Computed values

r²SCAN+rVV10 run on SiO2 (amorphous, dried, strained exposed Si, 1.4 free OH/nm²), reaction SiH3Cl → SiH3* + Cl*, 1.45 nm² cell (remark: one patch of a glass that a learned potential made; the slab has a lower form) finished: dTS(Cl–Si) of the bond formed in the reaction = 2.27 Å, dTS(Si–O) of the bond formed in the reaction = 2.05 Å, dTS(Si–O) of the bond cleaved in the reaction = 1.91 Å, lower bound for the imaginary normal-mode frequency of the first-order saddle point = 167 1/cm